hafnium oxide (No. 29), silicon–silicon complex (Si_Hf–Si_Hf), charge +1, spin 1/2, about C1 symmetry, nucleus: Hf with 7 O at 2.03 to 2.29 Å, 3.71 Å from the atom with the most spin | HSE06 (remark: a lower, rearranged state exists; the electron may be partly the host's own; the isotropic part lacks core polarization) | ¹⁷⁷Hf principal hyperfine coupling constant (smallest in magnitude): -4.10 MHz | ¹⁷⁷Hf HFC principal value A_ii (second largest in magnitude): -4.18 MHz | largest-magnitude principal value of the ¹⁷⁷Hf hyperfine tensor: -4.48 MHz